Calculated properties

Crystal, Functional, E_bind of the complex [kJ mol⁻¹], ΔE‡_ins [kJ mol⁻¹], Overall reaction energy [kJ mol⁻¹]
insertion reaction SiHCl + Cl2HSi–Cl → Cl2HSi–SiHCl–Cl, CCSD(T) at the basis limit, 16.44, 13.31, -179.72